Simulation summary

Crystal  System  Method  Remark  Bader effective charge of cobalt in the ground state [e]  Final-state Bader charge of Co, including the core-hole charge [e]  Local spin moment m<sub>s</sub>(Co) in the ground state [μB]  μ<sub>spin</sub>(Co) with the core hole [μB]
bare (0001)-oriented cobalt surface  surface Co atom (bonded to 9 Co, and to Al and Cl of the adsorbate; 0.1 Å above the adsorbate-free surface's top heavy atom) beside the adsorbed product of the step AlCl3 → AlCl2* + Cl*, adsorption density 1.19 nm⁻²  r2SCAN on r2SCAN+rVV10 geometries  the product may have lower forms  -0.08  -0.14  1.77  0.43